LDA (VWN) predicts that SnPb3Te2S2 [P4/mmm, No. 123] (remark: doubtful: it includes the strain energy of another functional's geometry) has a formation energy referenced to the P4/mmm phases of Pb3SnS4 and Pb3SnTe4 of 86.29 meV/atom. LDA (VWN) predicts that SnPb3Te3S [P4/mmm, No. 123] (remark: doubtful: it includes the strain energy of another functional's geometry) has a formation energy referenced to the P4/mmm phases of Pb3SnS4 and Pb3SnTe4 of 63.44 meV/atom.